Simulation summary

Compound; System; Theory; Remark; Result
bare W(110) surface; "reaction [CH2O]* + Hf(NMe2)4 → NMe2* + [CH2O]Hf(NMe2)3* (Hf(NMe2)4 = tetrakis(dimethylamido)hafnium) at a full inhibitor layer of trimethoxy(propyl)silane (bound by Si(nPr)(OMe)3 → SiC5H13O2* + CH2O* + ½ H2; 2.0 per nm²), 1.48 nm² surface unit cell"; optB88-vdW//r2SCAN+rVV10; "not checked against measurements; an unconfirmed saddle"; "transition-state energy relative to the separated reactants 1.16 eV; ΔE‡ (from the adsorbed state) 2.26 eV"
SiO2 (amorphous, free surface OH: 1.4 nm⁻²); etch step (*O)3Si(OH) + HF(g) + H2O(g) → (*O)2SiF(OH) + *OH + H2O(g) (HF breaking the Si-O back bond, with H2O as the proton's relay), reacting Si initially has O nearest neighbors at 1.62, 1.63, 1.65 and 1.66 Å and loses its bond to the one at 1.66 Å, 1.45 nm² cell; r2SCAN+rVV10; "this method missed its lab check on barriers; one patch of a glass that a learned potential made; one site of one small amorphous model; the surface is metastable, as it has a lower form"; "transition-state energy relative to the separated reactants -0.78 eV; reverse activation barrier with respect to the adsorbed final state 2.01 eV"
amorphous HfO2 with 6.7 OH per nm²; "reaction O-H* + HfCp(OMe)3 → O-Hf(OMe)3* + CpH (HfCp(OMe)3 = (cyclopentadienyl)trimethoxohafnium) at a full inhibitor layer of bis(dimethylamino)dimethylsilane (bound by SiMe2(NMe2)2 + H* → SiC4H12N* + C2H7N; 1.7 per nm²), 1.19 nm² cell"; ωB97M-V//r2SCAN+rVV10; "not checked against measurements; one patch of a glass that a learned potential made"; "transition-state energy relative to the separated reactants 0.08 eV; ΔE‡ (from the adsorbed state) 1.03 eV; E_TS(inhibited) − E_TS(uninhibited), each at its best site 1.59 eV; final-state energy with products adsorbed, relative to reactants at infinite separation -2.10 eV; reaction energy from the separated reactants to the separated products -1.61 eV"
amorphous TiO2 with 4.1 OH per 100 Å² of surface; "reaction [C5H6N]* + Ru(tmm)(CO)3 → [C5H6N]Ru(tmm)(CO)2* + CO (Ru(tmm)(CO)3 = tricarbonyl(trimethylenemethane)ruthenium) at a full inhibitor layer of pyridine (bound by pyridine + H* → C5H6N*; 1.4 per nm²), less one molecule per cell,, 1.46 nm² surface unit cell"; r2SCAN+rVV10; "not checked against measurements; an unconfirmed saddle; one patch of a glass that a learned potential made"; "transition-state energy relative to the separated reactants 1.43 eV; ΔE‡ (from the adsorbed state) 2.12 eV"
bare Mo(110) surface; "reaction Mo(NMe2)4 → Mo(NMe2)3* + NMe2* (Mo(NMe2)4 = tetrakis(dimethylamido)molybdenum) at a full inhibitor layer of acetylacetone (enol) (bound by Hacac → C5H7O2* + ½ H2; 3.3 per nm²), less one molecule per cell,, 1.54 nm² surface unit cell"; r2SCAN+rVV10; "not checked against measurements; a structure isn't fully relaxed; from a constrained structure, not a true saddle"; "transition-state energy relative to the separated reactants 0.76 eV; ΔE‡ (from the adsorbed state) 1.68 eV; E_TS(inhibited) − E_TS(uninhibited), each at its best site 5.03 eV"
Si32P4O74 model of phosphosilicate glass with one phosphorus atom per eight silicon atoms; reaction Si-O + HCl → Si-Cl + H-O of one molecule with one Si-O bond, for one 1.63 Å Si–O bond selected for low product energy, attacked Si coordinated by 4 O, leaving O by 2 Si, Si–O–Si angle 137°; rev-vdW-DF2 on r2SCAN+rVV10 geometries; "barely checked against measurements; the glass is a bond-switching model; probably about 0.2 eV too low, to judge by coupled cluster on molecules"; E(TS) − E(free molecule) − E(empty glass) 2.18 eV
HfSiO4 (amorphous); reaction Si-O + H2 → Si-H + H-O of one molecule with one Si-O bond, site-averaged over 3 representative bonds; PBE0-D3(BJ) on r2SCAN+rVV10 geometries; "barely checked against measurements; a learned potential made the glass; probably about 0.2 eV too low, to judge by coupled cluster on molecules; the search is unsure in glasses with a metal; at some sites the attacked bond doesn't fully break; at some sites a higher saddle may lie on the way"; "E(TS) − E(free molecule) − E(empty glass) 2.55 eV; barrier height from the molecule's lowest-energy configuration adjacent to the bond 2.65 eV"
carbon-doped oxide (SiCOH) with two CH3 for every three Si (amorphous Si27C18O45H54 model); reaction Si-O + H2 → Si-H + H-O of one molecule with one Si-O bond, lowest identified by screening such bonds; r2SCAN+rVV10; "barely checked against measurements; the glass is a bond-switching model; probably about 0.2 eV too low, to judge by coupled cluster on molecules"; E(TS) − E(free molecule) − E(empty glass) 2.42 eV
amorphous Si3N4 with 4.3 NH2 and 4.3 NH per 100 Å² of surface; reaction N-H* + WOCl4 → N-WOCl3* + HCl, 1.16 nm² surface unit cell; optB88-vdW//r2SCAN+rVV10; "r2SCAN+rVV10 missed its lab check on barriers; its edge-sharing tetrahedra may be unusually reactive; one patch of a glass that a learned potential made; the saddle may be that of another motion; the slab has a lower form"; transition-state energy relative to the separated reactants -0.69 eV
Si(100)-(2×1):H with one H per dimer atom; "reaction [C4H9O3P]H* + HfCl4 → [C4H9O3P]HfCl3* + HCl at a full inhibitor layer of butylphosphonic acid (bound by BuPO3H2 + H* → PC4H10O3* + H2; 5.1 per nm²), 1.18 nm² surface unit cell"; optB88-vdW//r2SCAN+rVV10; "not checked against measurements; from a constrained structure, not a true saddle; the products lie above the transition state"; transition-state energy relative to the separated reactants 1.34 eV
clean TiN(100) surface; "reaction RuCp2 → C10H9Ru* + H* (by C-H scission, on the surface's metal atoms; RuCp2 = bis(cyclopentadienyl)ruthenium) at a full inhibitor layer of pyridine (bound by pyridine → C5H4N* + ½ H2; 4.5 per nm²), 1.78 nm² surface unit cell"; optB88-vdW//r2SCAN+rVV10; "not checked against measurements; from a constrained structure, not a true saddle; other bonds change too"; "transition-state energy relative to the separated reactants 4.00 eV; ΔE‡ (from the adsorbed state) 4.74 eV; E_TS(inhibited) − E_TS(uninhibited), each at its best site 3.33 eV"
amorphous Al2O3 with 7.2 OH per 100 Å² of surface; reaction butanal → butanal* (bound by its C and its O), 1.11 nm² surface unit cell; ωB97M-V//r2SCAN+rVV10; "r2SCAN+rVV10 missed its lab check on barriers; one patch of a glass that a learned potential made; the slab has a lower form"; transition-state energy relative to the separated reactants -0.58 eV
amorphous Ta2O5 with 4.7 OH per 100 Å² of surface; "reaction [C4H9O3P]H* + Ru(EtCp)2 → [C4H9O3P]Ru(EtCp)* + EtCpH (Ru(EtCp)2 = bis(ethylcyclopentadienyl)ruthenium) at a full inhibitor layer of butylphosphonic acid (bound by BuPO3H2 + OH* → PC4H10O3* + H2O; 4.7 per nm²), 1.27 nm² surface unit cell"; optB88-vdW//r2SCAN+rVV10; "not checked against measurements; from a constrained structure, not a true saddle; one patch of a glass that a learned potential made; the slab has a lower form"; "transition-state energy relative to the separated reactants 5.03 eV; ΔE‡ (from the adsorbed state) 5.98 eV"
GeO2 (amorphous); reaction Ge-O + H2O → Ge-OH + H-O of one molecule with one Ge-O bond, for one representative 1.76 Å Ge–O bond, attacked Ge coordinated by 4 O, leaving O by 2 Ge, Ge–O–Ge angle 126°; rev-vdW-DF2 on r2SCAN+rVV10 geometries; "barely checked against measurements; a learned potential made the glass; probably about 0.2 eV too low, to judge by coupled cluster on molecules; the highest of 2 saddles"; E(TS) − E(free molecule) − E(empty glass) 0.83 eV
(0001) surface of wurtzite CoO bearing 5.7 bridging OH groups per square nanometre, representing cobalt native oxide; "reaction MoO2Cl2 → MoO2Cl* + Cl* at a full inhibitor layer of acetic acid (bound by AcOH + OH* → C2H3O2* + H2O; 5.7 per nm²), 1.40 nm² surface unit cell"; HSE06-D3(BJ)//r2SCAN+rVV10; "not checked against measurements; from a constrained structure, not a true saddle"; "transition-state energy relative to the separated reactants 0.81 eV; E_TS(inhibited) − E_TS(uninhibited), each at its best site 3.38 eV"
bare Ru(0001); "reaction Ru(dmpd)2 → C14H21Ru* + H* (by C-H scission; Ru(dmpd)2 = bis(2,4-dimethylpentadienyl)ruthenium) at a full inhibitor layer of acetylacetone (enol) (bound by Hacac → C5H7O2* + ½ H2; 2.5 per nm²), 1.57 nm² cell"; r2SCAN+rVV10; "not checked against measurements; an unconfirmed saddle; the inhibitors move aside, over an unknown barrier"; "transition-state energy relative to the separated reactants 0.62 eV; ΔE‡ (from the adsorbed state) 1.47 eV; E_TS(inhibited) − E_TS(uninhibited), each at its best site 4.27 eV"
bare Cu(111) surface; "reaction [C6H6N]* + Hf(MeCp)2Me(OMe) → Me* + [C6H6N]Hf(MeCp)2(OMe) (Hf(MeCp)2Me(OMe) = methoxo(methyl)bis(methylcyclopentadienyl)hafnium) at a full inhibitor layer of aniline (bound by aniline → C6H6N* + ½ H2; 5.4 per nm²), 1.48 nm² surface unit cell"; rev-vdW-DF2//r2SCAN+rVV10; "not checked against measurements; a surface atom is drawn up, over an unknown barrier; an inhibitor lifts off the surface, over an unknown barrier; from a constrained structure, not a true saddle; its electronic state is in doubt"; "transition-state energy relative to the separated reactants 2.05 eV; ΔE‡ (from the adsorbed state) 2.60 eV"
bare Pt(111); reaction HfCp2Cl2 → Hf(C5H5)2Cl* + Cl* (HfCp2Cl2 = dichlorobis(cyclopentadienyl)hafnium), 1.07 nm² cell; optB88-vdW//r2SCAN+rVV10; "r2SCAN+rVV10 missed its lab check on barriers; its electronic state is in doubt; the saddle covers only part of the step; the saddle may be that of another motion"; transition-state energy relative to the separated reactants -1.02 eV
hydroxylated m-ZrO2(-111) slab carrying 4.5 bridging OH per nm²; reaction O-H* + HfCpCl3 → O-HfCl3* + CpH (HfCpCl3 = trichloro(cyclopentadienyl)hafnium), 1.33 nm² surface unit cell; optB88-vdW//r2SCAN+rVV10; "r2SCAN+rVV10 missed its lab check on barriers; a higher saddle may lie on the way"; transition-state energy relative to the separated reactants -1.71 eV
bare Co(0001) surface; "reaction Hf(NMe2)4 → C8H23HfN4* + H* (by C-H scission; Hf(NMe2)4 = tetrakis(dimethylamido)hafnium) at a full inhibitor layer of bis(dimethylamino)dimethylsilane (bound by SiMe2(NMe2)2 → SiC6H17N2* + ½ H2; 0.7 per nm²), 1.47 nm² surface unit cell"; rev-vdW-DF2//r2SCAN+rVV10; not checked against measurements; "transition-state energy relative to the separated reactants -0.22 eV; ΔE‡ (from the adsorbed state) 1.40 eV; final-state energy with products adsorbed, relative to reactants at infinite separation -1.60 eV"
B- and P-doped silica glass with B:P:Si = 3:2:14 (simulated as Si28B6P4O75); reaction B-O + H2O → B-OH + H-O of one molecule with one B-O bond, site-averaged over 3 representative bonds; PBE0-D3(BJ) on r2SCAN+rVV10 geometries; "barely checked against measurements; the glass is a bond-switching model; probably about 0.2 eV too low, to judge by coupled cluster on molecules"; "E(TS) − E(free molecule) − E(empty glass) 0.88 eV; barrier height from the molecule's lowest-energy configuration adjacent to the bond 1.32 eV"
Cu2O(100) slab with 5.6 bridge-bonded OH per nm² (native Cu oxide model); "reaction O-H* + Ru(tmm)(CO)3 → O-Ru(CO)3(tmm·H)* (Ru(tmm)(CO)3 = tricarbonyl(trimethylenemethane)ruthenium) at a full inhibitor layer of (dimethylamino)trimethylsilane (bound by SiMe3(NMe2) + H* → SiC3H9* + C2H7N; 2.8 per nm²), 1.43 nm² surface unit cell"; optB88-vdW//r2SCAN+rVV10; "not checked against measurements; from a constrained structure, not a true saddle"; "transition-state energy relative to the separated reactants 3.52 eV; ΔE‡ (from the adsorbed state) 3.97 eV; E_TS(inhibited) − E_TS(uninhibited), each at its best site 3.35 eV"
non-crystalline SiCN hydrogenated to 21 at.% H (cell formula Si46N32C26H28); reaction Si-H + NH3 → Si-NH2 + H2 of one molecule with one Si-H bond, at one 1.49 Å bond picked for a low product, with the attacked Si bonded to 1 H, 2 N and 1 C, and the leaving H to 1 Si; rev-vdW-DF2 on r2SCAN+rVV10 geometries; "barely checked against measurements; the glass is a bond-switching model; this glass's gap and easiest reactions may be those of defects; probably about 0.2 eV too low, to judge by coupled cluster on molecules"; "E(TS) − E(free molecule) − E(empty glass) 0.96 eV; barrier height from the molecule's lowest-energy configuration adjacent to the bond 1.29 eV"